Crystal & Space group & System & Functional & Remark & Result & experiment \\
\hline
sinoite (disilicon dinitride oxide) & - & Ba substituting for Si (Ba_Si) & DD-RSH-CAM & the host's gap may be too wide & transition level above valence band (0/-1) 3.05 eV; transition level below conduction band (0/-1) 5.06 eV; transition level above valence band (-1/-2) 4.03 eV; transition level below conduction band (-1/-2) 4.07 eV & - \\
InGaZnO4 & P2/m & Al on Ga's site next to interstitial F, with its cations ordered, in its lowest form at each charge & hybrid DFT (HSE06) & not checked against measurements & transition level above valence band (0/-1) 1.01 eV; pressure coefficient of the transition level's height above the valence band (0/-1) -22 meV/GPa; pressure coefficient of the transition level's depth below the conduction band (0/-1) 45 meV/GPa & - \\
an adatom of Sb on free-standing monolayer 2H-MoS2 & - & - & rev-vdW-DF2 & such values missed their lab check & transition level above valence band (+1/0) 0.51 eV; transition level below conduction band (+1/0) 1.22 eV; transition level relative to the vacuum level (+1/0) -5.65 eV; transition level above valence band (0/-1) 1.72 eV; transition level below conduction band (0/-1) 0.00 eV; transition level relative to the vacuum level (0/-1) -4.44 eV & - \\
hafnium atom replacing molybdenum next to a missing selenium atom in a free-standing 2H-MoSe2 monolayer & - & - & dielectric-dependent range-separated hybrid r²SCAN & such values missed their lab check & transition level above valence band (-1/-2) 1.81 eV; transition level below conduction band (-1/-2) 0.63 eV; transition level relative to the vacuum level (-1/-2) -4.18 eV & - \\
bixbyite indium(III) oxide & Ia-3, no. 206 & Ce substituting for In (Ce_In), substitutional on Wyckoff letter d (multiplicity 24), surrounded by 6 oxygen atoms averaging 2.19 Å away & r²SCAN with HSE06 band edges + a polaron self-interaction correction & less sure for a partly filled d or f shell; the host's gap may be too narrow; not checked against measurements & transition level above valence band (+1/0) 2.05 eV; transition level below conduction band (+1/0) 0.55 eV & - \\
beta-silicon nitride & - & Rh interstitial (Rh_i), total magnetic moment 0 μB for q = -1 and 1 μB for q = -2 & hybrid DFT (HSE06) & one charge is never the lowest (negative U) & transition level above valence band (-1/-2) 5.56 eV; transition level below conduction band (-1/-2) 0.21 eV & - \\
ferroelectric orthorhombic hafnia & - & Cu substituting for Hf (Cu_Hf) & G0W0 from r²SCAN + r²SCAN relaxation energies & less sure for a partly filled d or f shell; the host's gap may be too narrow; not converged with the cell's size; not checked against measurements & transition level above valence band (-2/-3) 4.40 eV & - \\
free-standing GaS monolayer with an Bi adatom & - & - & dielectric-dependent range-separated hybrid r²SCAN & the defect holds the carrier little better than the perfect sheet does; such values missed their lab check & transition level above valence band (+2/+1) -0.12 eV; transition level below conduction band (+2/+1) 4.41 eV; transition level relative to the vacuum level (+2/+1) -7.46 eV & - \\
4H-silicon carbide & - & Li substituting for Si (Li_Si), site 2a, first coordination shell 4 × C, average site–C distance 1.88 Å & r²SCAN with HSE06 band edges & an unsure finite-size correction; the host's gap may be too narrow & transition level above valence band (-2/-3) 2.20 eV; transition level below conduction band (-2/-3) 0.94 eV & - \\
lone Se adatom on free-standing phosphorene-like (puckered) monolayer GeSe & - & - & hybrid DFT (HSE06) & depends on the cell's size; such values missed their lab check & transition level above valence band (+1/0) -0.22 eV; transition level below conduction band (+1/0) 2.13 eV; transition level relative to the vacuum level (+1/0) -5.34 eV & - \\
ferroelectric lithium tantalate & - & W interstitial (W_i) & r²SCAN with HSE06 band edges & a lower state may be missing; spin-orbit coupling matters here, and is left out; less sure for a partly filled d or f shell; the host's gap is unsure & transition level above valence band (+1/0) 4.56 eV; transition level below conduction band (+1/0) 0.88 eV & - \\
h-BN & P63/mmc & interstitial Si & hybrid DFT (HSE06) & a lower state may be missing; the host's gap may be too narrow; this method missed its lab check & transition level above valence band (-1/-2) 4.70 eV; transition level below conduction band (-1/-2) 0.82 eV & - \\
single Ga interstitial in amorphous SiOₓ, x = 1.5 & - & mean over the most stable site of each cell & r²SCAN+rVV10 on r²SCAN geometries & not checked against measurements; the glass is a bond-switching model & transition level above valence band (+1/0) 1.84 eV & - \\
K adatom defect on a suspended 1T-SnS2 monolayer & - & - & hybrid DFT (HSE06) & depends on the cell's size; such values missed their lab check & transition level above valence band (0/-1) 2.75 eV; transition level below conduction band (0/-1) -0.22 eV; transition level relative to the vacuum level (0/-1) -4.70 eV & - \\
cristobalite-like germanium diselenide & I-42d, no. 122 & B interstitial (B_i) & r²SCAN+rVV10 with HSE06 band edges & a lower state may be missing & transition level above valence band (0/-1) 1.34 eV; transition level below conduction band (0/-1) 1.04 eV & - \\
lone H adatom on free-standing phosphorene-like (puckered) monolayer SnS & - & - & r²SCAN+rVV10 + SOC & one charge is never the lowest in HSE06 (negative U); such values missed their lab check & transition level above valence band (+1/0) 1.13 eV; transition level below conduction band (+1/0) 0.65 eV; transition level relative to the vacuum level (+1/0) -3.83 eV; transition level above valence band (0/-1) 0.83 eV; transition level below conduction band (0/-1) 0.95 eV; transition level relative to the vacuum level (0/-1) -4.13 eV & - \\
a-In-Ga-Zn-O (In:Ga:Zn = 3:1:1) containing an O_i defect & - & peroxide dumbbell when relaxed at charge 0, O–In 2.23/2.26 Å at one end, O–In 2.08 Å and O–Ga 2.14 Å at the other & hybrid DFT (HSE06) & a learned potential made the glass; not checked against measurements, and a related check on crystals missed; one site in one model & transition level above valence band (0/-2) 2.17 eV & - \\
C-for-Te substitution in a freestanding 2H-phase MoTe2 monolayer & - & - & dielectric-dependent range-separated hybrid r²SCAN & a charge is only barely stable; such values missed their lab check & transition level above valence band (+1/0) 0.07 eV; transition level below conduction band (+1/0) 1.83 eV; transition level relative to the vacuum level (+1/0) -5.33 eV & - \\
Si (silicon) & - & substitutional Ir atom (Ir_Si) & hybrid DFT (HSE06) & not converged with the cell's size; spin-orbit coupling matters here, and is left out; less sure for a partly filled d or f shell & transition level above valence band (0/-1) 0.95 eV; transition level below conduction band (0/-1) 0.19 eV & Si (Fd-3m): defect level below the conduction band 0.24 eV (for Ir, acceptor, substitutional, DLTS) \\
Fe on Hf's site in free-standing monolayer 1T-HfS2 & - & - & hybrid DFT (HSE06) & the defect holds the carrier little better than the perfect sheet does; such values missed their lab check & transition level above valence band (+2/+1) -0.24 eV; transition level below conduction band (+2/+1) 2.42 eV; transition level relative to the vacuum level (+2/+1) -7.30 eV & - \\
Sb on In's site beside a vacancy of Se in free-standing monolayer InSe & - & - & dielectric-dependent range-separated hybrid r²SCAN & such values missed their lab check & transition level above valence band (0/-1) 2.05 eV; transition level below conduction band (0/-1) 1.13 eV; transition level relative to the vacuum level (0/-1) -4.89 eV; transition level above valence band (-1/-2) 2.74 eV; transition level below conduction band (-1/-2) 0.44 eV; transition level relative to the vacuum level (-1/-2) -4.21 eV & - \\
quartz-type germania & - & B substituting for O (B_O) & hybrid DFT (HSE06) & the host's gap may be too narrow & transition level above valence band (+3/+1) 2.84 eV; transition level below conduction band (+3/+1) 3.00 eV; transition level above valence band (+1/-1) 4.45 eV; transition level below conduction band (+1/-1) 1.39 eV & - \\
GaN (gallium(III) nitride) & - & Be substituting for Ga (Be_Ga), total magnetic moment 1 μB for q = 0 and 0 μB for q = -1 & HISS & this level is far from its measurements; this method missed its lab check & transition level above valence band (0/-1) 0.90 eV; transition level below conduction band (0/-1) 3.16 eV & GaN (P63mc): defect level above the valence band 100 meV (for Be, acceptor, approximate, shallow Be-related state, photoluminescence); GaN (wurtzite, P63mc): defect level above the valence band 0.09 eV (for Be, acceptor, Ga site) \\
anosovite-type tantalum(V) nitride & - & Si substituting for N (Si_N), 8f site, 4-fold Ta coordination, ⟨d⟩ = 2.12 Å & r²SCAN with HSE06 band edges & a lower state may be missing; an unsure finite-size correction; this method missed its lab check & transition level above valence band (+7/+5) 1.63 eV; transition level below conduction band (+7/+5) 0.64 eV & - \\
zinc blende Si0.5Ge0.5 & - & vanadium interstitial, ordered compound, not a random alloy, M_tot(q = +2) = 3 μB, M_tot(q = +1) = 4 μB & hybrid DFT (HSE06) & - & transition level above valence band (+2/+1) 0.41 eV; transition level below conduction band (+2/+1) 0.68 eV & - \\
Ru atom inserted into amorphous TiO2 & - & mean over the most stable site of each cell & r²SCAN+rVV10 on r²SCAN geometries & not checked against measurements; a learned potential made the glass & transition level above valence band (+4/+3) 1.54 eV; transition level above valence band (+3/+2) 1.95 eV & - \\
fluorite cerium dioxide & - & Zn substituting for Ce (Zn_Ce) & G0W0 from r²SCAN + r²SCAN relaxation energies & r2SCAN misplaces the host's 4f levels; a charge may not be stable; the host's gap may be too narrow; the carriers probably lie mostly on the host's atoms; not converged with the cell's size; not checked against measurements & transition level above valence band (+3/+2) 0.65 eV & - \\
adsorbed Au atom on suspended single-layer penta-PdS2 & - & - & rev-vdW-DF2 & such values missed their lab check & transition level above valence band (+1/0) -0.06 eV; transition level below conduction band (+1/0) 1.36 eV; transition level relative to the vacuum level (+1/0) -5.84 eV; transition level above valence band (0/-1) 0.97 eV; transition level below conduction band (0/-1) 0.33 eV; transition level relative to the vacuum level (0/-1) -4.81 eV & - \\
tetragonal BaTiO3 & P4mm & As on O's site, on the 1b site with 2 Ti neighbours at a mean 2.05 Å & hybrid DFT (HSE06) & the perfect host is probably unstable at 0 K; an unsure finite-size correction; the host's gap is unsure; not checked against measurements & transition level above valence band (+5/+3) 1.60 eV; transition level below conduction band (+5/+3) 1.77 eV & - \\
selenium interstitial embedded in the layer of an unsupported 2H-WSe2 monolayer & - & - & r²SCAN+rVV10 + SOC & the same atoms are lower as another defect; such values missed their lab check & transition level above valence band (0/-1) 1.40 eV; transition level below conduction band (0/-1) 0.01 eV; transition level relative to the vacuum level (0/-1) -3.69 eV & - \\
alpha-quartz SiO2 & P3221 & Pd on Si's site, net spin 1 μB at charge -1 and 0 μB at charge -2, in a metastable form at charge -2 & HISS & a lower state was found; this method missed its lab check & transition level above valence band (-1/-2) 5.73 eV; transition level below conduction band (-1/-2) 3.25 eV & - \\
Cs adatom on a freestanding 2H-WS2 monolayer & - & - & r²SCAN+rVV10 & a shallow level, mostly set by the cell's size; depends on the cell's size; such values missed their lab check & transition level above valence band (+1/0) 1.60 eV; transition level below conduction band (+1/0) 0.37 eV; transition level relative to the vacuum level (+1/0) -4.35 eV & - \\